Computed values

Formula & Symmetry & Method & Result \\
\hline
stannite copper manganese tin sulfide & - & r2SCAN + spin-orbit coupling & orbital moment μ_L of Mn for spins parallel to [0 0.31 1] 0.004 Bohr magnetons; μ_orb of Mn (spins ∥ a) 0.004 Bohr magnetons \\
monoclinic MnTaTe₄ & P2/m & r2SCAN + spin-orbit coupling & orbital moment μ_L of Mn for spins parallel to [0.26 0 1] 0.055 Bohr magnetons; orbital moment μ_L of Ta for spins parallel to [0.26 0 1] -0.046 Bohr magnetons; m_orb(Mn) for M ∥ b 0.048 Bohr magnetons \\
tetragonal CoCuSc₂ & P4/mmm & r2SCAN + spin-orbit coupling & Sc orbital moment for magnetization along the c axis -0.006 Bohr magnetons \\
monoclinic chromium heminitride & P2/c & r2SCAN + spin-orbit coupling & m_orb(Cr) for M ∥ b -0.015 Bohr magnetons; orbital moment μ_L of Cr for spins parallel to [1 0 −0.53] -0.013 Bohr magnetons \\
orthorhombic ClGdSe & Pmmn & r2SCAN + spin-orbit coupling & Gd orbital moment for magnetization along the c axis 0.021 Bohr magnetons; orbital moment μ_L of Gd for spins parallel to [1 0.62 0] 0.019 Bohr magnetons \\
CaLaCo4 & R3m & r2SCAN + spin-orbit coupling & La orbital moment for magnetization along the c axis -0.013 Bohr magnetons; μ_orb of La (spins ∥ a) -0.019 Bohr magnetons \\
orthorhombic CuFe₂Ni & Pmmm & r2SCAN + spin-orbit coupling & m_orb(Fe) for M ∥ b 0.055 Bohr magnetons; μ_orb of Fe (spins ∥ a) 0.049 Bohr magnetons \\
tetragonal Ag₂MnPd₅ & I4/mmm & r2SCAN + spin-orbit coupling & Mn orbital moment for magnetization along the c axis 0.015 Bohr magnetons; μ_orb of Mn (spins ∥ a) 0.015 Bohr magnetons \\
tetragonal AsFeO₆V & P4₂nm & r2SCAN + spin-orbit coupling & Fe orbital moment for magnetization along the c axis 0.017 Bohr magnetons; μ_orb of Fe (spins ∥ a) 0.014 Bohr magnetons \\
hexagonal FeSb₂Zr₆ & P-62m & r2SCAN + spin-orbit coupling & m_orb(Fe) for M ∥ b 0.046 Bohr magnetons \\
orthorhombic Al₃TaV₄ & Pmmm & r2SCAN + spin-orbit coupling & μ_orb of Ta (spins ∥ a) -0.037 Bohr magnetons \\
monoclinic C₆H₁₈Cl₄MnN₂ & P2₁/c & r2SCAN + spin-orbit coupling & orbital moment μ_L of Mn with magnetisation parallel to [1 0 −1] 0.005 Bohr magnetons; m_orb(Mn) for M ∥ b 0.005 Bohr magnetons \\
MnRuPdGa & F-43m & r2SCAN + spin-orbit coupling & orbital moment μ_L of Ga with magnetisation parallel to [110] -0.001 Bohr magnetons \\
orthorhombic AlMnS₄Y & Imma & r2SCAN + spin-orbit coupling & m_orb(Mn) for M ∥ b 0.005 Bohr magnetons; Mn orbital moment for magnetization along the c axis 0.005 Bohr magnetons \\
tetragonal CrIr₂Mo & I4/mmm & r2SCAN + spin-orbit coupling & Mo orbital moment for magnetization along the c axis 0.002 Bohr magnetons \\
WCoPt6 & C2/m & r2SCAN + spin-orbit coupling & orbital moment μ_L of W for spins parallel to [1 0 −0.84] -0.013 Bohr magnetons; orbital moment μ_L of Co for spins parallel to [1 0 −0.84] 0.064 Bohr magnetons; m_orb(Co) for M ∥ b 0.038 Bohr magnetons \\
triclinic HLiO₇P₂V & P-1 & r2SCAN + spin-orbit coupling & orbital moment μ_L of V for spins parallel to [−0.35 1 −0.31] -0.027 Bohr magnetons \\
tetragonal CrRh₆V & P4/mmm & r2SCAN + spin-orbit coupling & Cr orbital moment for magnetization along the c axis 0.008 Bohr magnetons; μ_orb of Cr (spins ∥ a) 0.003 Bohr magnetons \\
rhombohedral Cr₄MnTe₈ & R-3m & r2SCAN + spin-orbit coupling & Mn orbital moment for magnetization along the c axis 0.025 Bohr magnetons; μ_orb of Mn (spins ∥ a) 0.041 Bohr magnetons \\
KMnF3 & Pnma & r2SCAN + spin-orbit coupling & orbital moment μ_L of Mn for spins parallel to [−0.03 1 −0.02] 0.002 Bohr magnetons; orbital moment μ_L of Mn for spins parallel to [0 0.01 1] 0.002 Bohr magnetons \\
trigonal Mn₄TaW & P-3m1 & r2SCAN + spin-orbit coupling & orbital moment μ_L of Ta for spins parallel to [−0.13 −0.26 1] 0.003 Bohr magnetons; orbital moment μ_L of W for spins parallel to [−0.13 −0.26 1] -0.019 Bohr magnetons; orbital moment μ_L of Ta for spins parallel to [0.50 1 0.08] 0.003 Bohr magnetons; orbital moment μ_L of W for spins parallel to [0.50 1 0.08] -0.014 Bohr magnetons \\
hexagonal Mn₃O₈Zn₂ & P6₃mc & r2SCAN + spin-orbit coupling & Mn orbital moment for magnetization along the c axis -0.015 Bohr magnetons; μ_orb of Mn (spins ∥ a) -0.013 Bohr magnetons \\
tetragonal Fe₃TiV₂ & P4/mmm & r2SCAN + spin-orbit coupling & Ti orbital moment for magnetization along the c axis -0.023 Bohr magnetons; μ_orb of Ti (spins ∥ a) -0.023 Bohr magnetons \\
La3Co4Sn4 & I-43m & r2SCAN + spin-orbit coupling & m_orb(Sn) for M ∥ b -0.002 Bohr magnetons; μ_orb of Sn (spins ∥ a) -0.002 Bohr magnetons \\